Simulation summary

transition-state theory on PBEsol with r²SCAN+rVV10's prefactor gives a single Co adatom at an A step (with a square microfacet) of Os(0001) (remark: the same calculation in r2SCAN+rVV10 missed its lab check on barriers) a hopping rate per path for step descent at 25 °C of 5.2 s⁻¹, a hopping rate per path for step descent at 100 °C of 1200 s⁻¹, a hopping rate per path for step descent at 250 °C of 610000 s⁻¹ and a hopping rate per path for step descent at 400 °C of 1.9e+07 s⁻¹.